First-principles data

We ran r2SCAN on Sr2Ni4Sn3Sb [P-4m2] and found that its calculated band gap with spin-orbit coupling is 0.00 eV.